Calculated properties

We ran r2SCAN on Ba2LuCu3O6 (P4/mmm, no. 123) and found that its highest magnetic moment on any atom is 0.50 μB, its net magnetization is 0.00 T and its energy gain of the FM state over the most stable alternative spin configuration is -63 meV per magnetic atom.
We ran PET-MAD (on structures that it relaxed, not DFT) on the LaNiGeSi(1 1 0) surface (Cmcm, no. 63) and found that its MLIP activation barrier E_a for H2 dissociation from the gas phase at MLIP-optimized geometries is 0.00 eV and its H2 dissociation barrier from the adsorbed state, with energies and relaxed structures from a machine-learned interatomic potential is 0.06 eV.